DFT results

Q: What does r2SCAN meta-GGA give for interstitial O next to a Zr dopant on a Hf site (O<sub>i</sub>–Zr<sub>Hf</sub>) in monoclinic HfO<sub>2</sub> (No. 14) (charge 0, on the O site with 3 Hf at 2.04 to 2.14 Å, atom: Zr with 8 O at 2.08 to 2.31 Å, part of the defect)?
A: The QTAIM atomic charge of Zr in the ground state is 2.66 e.

Task: estimate the HSE06 hybrid DFT result for the Σ5 (430)/(100)[001] asymmetric tilt grain boundary in diamond-cubic Si (remark: from thin grains and few k-points, so it can be tenths of an eV off).
Answer: theoretical bandgap 1.29 eV, position of the highest occupied level relative to the bulk valence band edge -0.10 eV and lowest empty level relative to the bulk CBM 0.08 eV

Q: What does ωB97M-V//ωB97X-D3(BJ) give for gaseous ZnHF (name: fluorohydridozinc)?
A: The E(cation//cation) − E(cation//neutral) is -0.39 eV.

Task: estimate the r2SCAN+rVV10//rev-vdW-DF2 result for the reaction AlH2(dmap)* → AlH2* + dmap* on Al-terminated θ-CuAl2(001) (dmap: 1-dimethylamino-2-propoxide) (remark: this method puts whole depositions too far uphill).
Answer: reaction energy at infinite separation of the adsorbed species 0.22 eV

Q: What does r2SCAN meta-GGA give for an unsupported 0.66-nm-thick nanosheet with (100) faces, made of Ta (No. 229) (thickness of 4 atomic planes) (remark: not checked against measurements)?
A: The E − E<sub>bulk</sub> per atom at 0 K is 0.988 eV/atom and the effective surface energy γ<sub>eff</sub> at 0 K (excess energy per nominal area) is 2.89 J m-2.

Q: What does transition-state theory on r2SCAN+rVV10 give for the reaction RuO4 → RuO3* + O* at a full inhibitor layer of bis(dimethylamino)dimethylsilane (bound by SiMe2(NMe2)2 → SiC6H17N2* + ½ H2; 1.9 per nm²) on pristine Ru(0001) (1.57 nm² surface unit cell, gas-phase pressure of 10 Pa) (remark: not checked against measurements; from a constrained structure, not a true saddle; the inhibitors move aside, over an unknown barrier; with estimated vibrations)?
A: The log10 of the reaction probability at 250 °C is 0.0.

Task: estimate the r2SCAN+rVV10 result for a 4-layer WSe<sub>2</sub> slab with the stacking sequence AbA BcB AbA BcB (stacking written from the bottom layer up, anion sites capitalized).
Answer: out-of-plane distance between the interfacial atomic planes of layers 1 and 2 from the bottom 3.281 angstrom, out-of-plane distance between the interfacial atomic planes of layers 2 and 3 from the bottom 3.276 angstrom and out-of-plane distance between the interfacial atomic planes of layers 3 and 4 from the bottom 3.281 angstrom

Task: estimate the HSE06 hybrid DFT result for a Si dangling bond (backed by three Si) near the interface of HfO2/SiO2 on Si(001) (model 2) (top interface SiO<sub>2</sub>/Si(001), no. 1, 0.8 Å on the Si side) (remark: one site in one model).
Answer: net spin magnetic moment in charge state -1 0.00 μ_B, nearest-neighbor distance of the Si atom, to Si, charge state -1 2.348 angstrom and atomic charge of Si in the intrinsic atomic orbital basis, charge state -1 -0.32 e

Task: estimate the PBEsol (partly with r2SCAN force constants) + T-matrix and Boltzmann transport result for an Au dopant on a Ga site (Au<sub>Ga</sub>) in cubic GaAs (N<sub>defect</sub> = 1e20 cm^-3, charge state -2, free-carrier scattering omitted) (remark: the same calculation in r2SCAN missed its lab check on dopants that give free carriers; the defect's scattering is probably a little low; from a small supercell, whose images affect the defect strongly).
Answer: κ<sub>L</sub> at 200 K 25.9 W/(m K), κ<sub>L</sub> at 400 K 15.0 W/(m K) and κ<sub>L</sub> at 600 K 10.5 W/(m K)

Task: estimate the PBE0-D3(BJ)//ωB97X-D3(BJ) result for the electron-induced loss of a singly charged hydrogen cation from gas-phase CHF<sub>2</sub>O leaving neutral COF<sub>2</sub> and 2 free electrons (parent molecule: difluoromethoxy radical) (remark: not checked against measurements).
Answer: thermodynamic threshold energy at 0 K 13.89 eV

Task: estimate the B3LYP-D4/C-PCM result for the aqueous cleavage of the Ge-Si bond of Ge(SiH3)(OH)2-SiH3 (a cluster model of SiGe) by OH⁻ with N(CH3)4⁺ (3 further explicit waters, etchant at 1 mol/L, its parts already together, associative path) (remark: this method missed its lab check; ωB97M-V's barriers for Ge and SiGe are far above those from measured etch rates).
Answer: G(top) − G(bottom) at 25 °C for the two points that set the ωB97M-V barrier 79.4 kJ/mol

Q: What does transition-state theory on r2SCAN+rVV10 give for (1-ethyl-1,4-cyclohexadiene)(ethylbenzene)ruthenium adsorbed on amorphous Ta<sub>2</sub>O<sub>5</sub> surface bearing 4.7 OH groups per nm² (surface cell area 1.27 nm²) (remark: not checked against measurements; one patch of a glass that a learned potential made; the slab has a lower form)?
A: The Arrhenius activation energy of molecular desorption at 250 °C is 1.35 eV, the log10 of the attempt frequency for molecular desorption in s⁻¹ at 250 °C is 18.5, the log10(k<sub>des</sub>/s⁻¹) for molecular desorption at 150 °C is 2.4, the log10(k<sub>des</sub>/s⁻¹) for molecular desorption at 250 °C is 5.5, the log10(k<sub>des</sub>/s⁻¹) for molecular desorption at 350 °C is 7.6 and the log10(k<sub>des</sub>/s⁻¹) for molecular desorption at 450 °C is 9.1.